First-principles data

## amorphous SiO2 with 4.1 OH per nm², reaction O-H* + MoO2Cl2 → O-MoO2Cl* + HCl at a full inhibitor layer of (dimethylamino)trimethylsilane (bound by SiMe3(NMe2) + H* → SiC3H9* + C2H7N; 2.8 per nm²), 1.45 nm² cell, gas at 10 Pa
transition-state theory on ωB97M-V//r²SCAN+rVV10 results
remark: not checked against measurements; one patch of a glass that a learned potential made; the slab has a lower form; with estimated vibrations
log10(r$_{net}$ / s⁻¹) per site at 250 °C, competing reactions neglected: -7.4
log10(r$_{net}$ / s⁻¹) per site at 400 °C, competing reactions neglected: -6.0
log10(r$_{net}$ / s⁻¹) per site at 550 °C, competing reactions neglected: -5.1